Simulation summary

Calculations on a (121)-oriented monoclinic CuIn<sub>5</sub>Te<sub>8</sub> surface in C2 (slab: large) with the study of adsorption in HSE06 (starting from r2SCAN's structures) yield a ΔE<sub>ads</sub>(CO) at the HSE06 level of -0.59 eV.

With the study of adsorption in HSE06 (starting from r2SCAN's structures), we obtain for a (010)-oriented orthorhombic HfW surface in Cmmm a ΔE<sub>ads</sub>(CO) at the HSE06 level of -2.994 eV.